At the PBE level, rhombohedral zirconium titanium nitride ZrTiN2 (R-3m) (+1.6% biaxial strain in the (0001) plane, other dimensions held) shows a mean nearest-neighbour (NN) spacing of 2.228 Å, a shortest Zr–neighbor distance in the first coordination shell of 2.282 Å and a maximum distance from Zr to its first-shell neighbors of 2.291 Å.
According to WC, monoclinic Au2PdInSn4 intermetallic (P2/m) (+1.5% biaxial strain in the (001) plane) has a calculated energy gap of 0.00 eV.